r²SCAN predicts that ScMnGa2 in Cmcm has a stiffness coefficient c44 of 74.5 GPa, a stiffness coefficient c55 of 91.7 GPa and a stiffness coefficient c66 of 46.2 GPa.